orthorhombic SnPbSi<sub>2</sub>O<sub>8</sub> (space group Imm2)
functional: HSE06@PBE
calculated bandgap: 3.03 eV

monoclinic ZrNb<sub>2</sub>MoN<sub>4</sub> (space group Cm)
functional: DFT (PBE)
E<sub>f</sub>: -0.95 eV/atom

tetragonal ZrNbC<sub>2</sub> (space group P4/mmm)
functional: DFT (PBE)
cell length a: 3.252 Å
cell parameter along the c axis: 4.571 Å
theoretical density: 7.148 g/cc
average nearest-neighbor distance: 2.285 Å

trigonal TiO<sub>2</sub> (space group P3<sub>2</sub>21), +0.8% isotropic strain within the (0001) plane
functional: PET-OMAD-S (machine-learned potential)
lowest optical phonon frequency at Γ (imaginary shown as negative): 39.59 cm-1

tetragonal Mn<sub>3</sub>PtF<sub>8</sub> (space group P-42m)
functional: DFT (PBEsol)
total magnetic moment per atom: 0.25 Bohr magnetons per atom

Ru2RhAl (space group P2/m), at 5 GPa
functional: DFT (PBE)
average volume per atom: 13.7 Å^3/atom

monoclinic ordered Hf<sub>0.25</sub>Zr<sub>0.25</sub>Ti<sub>0.5</sub>N (space group Cm), +1.5% axial strain in the [010] direction
functional: DFT (PBEsol)
maximum distance from N to its first-shell neighbors: 2.269 Å
mean transverse strain ε<sub>trans</sub>: -0.383 %

rhombohedral CsNbO<sub>3</sub> (space group R3m)
functional: MACE-MPA-0 (machine-learned potential)
lowest optical phonon frequency at Γ (imaginary shown as negative): 144.4 cm-1

triclinic Ga<sub>2</sub>ScAlO<sub>6</sub> (space group P1), +1% isotropic strain within the (100) plane
functional: DFT (PBEsol)
maximum distance from Al to its first-shell neighbors: 2.075 Å
strain perpendicular to the (100) plane: -1.059 %

trigonal Sc<sub>2</sub>YN<sub>3</sub> (space group P-3m1)
functional: LAK
calculated smallest valence-to-conduction band gap at the same k-point: 1.278 eV

Tl2BiAsSnS6 (space group P3)
functional: DFT (LDA)
electron effective mass m*: 0.55 m0

MgGeO3 (space group C2/m), +1.5% uniaxial strain along [100]
functional: DFT (PBE)
electron effective mass m*: 0.34 m0

TaMo5 (space group P2/m)
functional: DFT (PBE)
density of states N(E) averaged over approximately E<sub>F</sub> ± 0.2 eV: 0.498 states/eV per atom

rhombohedral Hf<sub>3</sub>Sn<sub>3</sub>N<sub>8</sub> (space group R-3m)
functional: PET-OMat-S (machine-learned potential)
remark: without LO-TO splitting
ω<sub>max</sub>(Γ): 772 cm-1

clinoenstatite (MgSiO<sub>3</sub>) (space group P2<sub>1</sub>/c), +1.6% equibiaxial strain in (010), other strain components zero
functional: HSEsol
calculated bandgap: 6.45 eV
lab value: unstrained MgSiO3 (enstatite, Pbca): band gap 8.8 eV (300 K, normal-incidence specular reflectance)

BiCl<sub>3</sub>, 2D sheet, uniaxial ΔL/L<sub>0</sub> = +1.6% along the in-plane direction orthogonal to a shortest lattice vector
functional: hybrid DFT (HSE06)
calculated smallest valence-to-conduction band gap at the same k-point: 4.279 eV

fluorite-type SiO2 (space group Fm-3m)
functional: DFT (PBEsol)
theoretical density: 4.214 g/cc
average nearest-neighbor distance: 1.974 Å
cell length a: 4.558 Å
minimum pair distance r<sub>min</sub> around Si sites: 1.974 Å
lab value: SiO2 (α): density 2.6 g/cm³

tetragonal ordered Ca<sub>2</sub>AlTa<sub>0.5</sub>Nb<sub>0.5</sub>O<sub>6</sub> (space group I4/mmm)
functional: DFT (LDA)
remark: doubtful: it includes the strain energy of another functional's geometry
E<sub>f</sub>: -3.53 eV/atom

tetragonal La<sub>2</sub>NiVO<sub>6</sub> (space group P4/mmm)
functional: DFT (PBEsol)
density of states N(E) averaged over approximately E<sub>F</sub> ± 0.2 eV: 0.379 states/eV per atom
DOS spin polarization near E<sub>F</sub>: 50.95 %
largest local magnetic moment (spin contribution): 0.971 μ_B

antifluorite K<sub>2</sub>Se, +3% equibiaxial strain in (001), other strain components zero
functional: DFT (r2SCAN)
strain energy per atom: 7.977 meV/atom
⟨σ<sub>∥</sub>⟩ (tension positive): 1.115 GPa

Co3NiSi4 (space group R3), on the lattice of Co3PdSi4
functional: DFT (LDA)
calculated bandgap: 0.00 eV

trigonal ordered Ge<sub>0.25</sub>Si<sub>0.75</sub> (space group P3m1)
functional: DFT (LDA)
average volume per atom: 20.4 Å^3/atom

HfZrSn2S8 (space group C2/m), +1% uniaxial strain along [010], other dimensions held
functional: HSE06@PBE
remark: doubtful: the step to a band edge, which was taken from another method's bands, may not hold here
calculated bandgap: 1.13 eV

cubic GeO<sub>2</sub> (space group Pa-3)
functional: DFT (LDA)
energy relative to the rutile phase: 189.9 meV/atom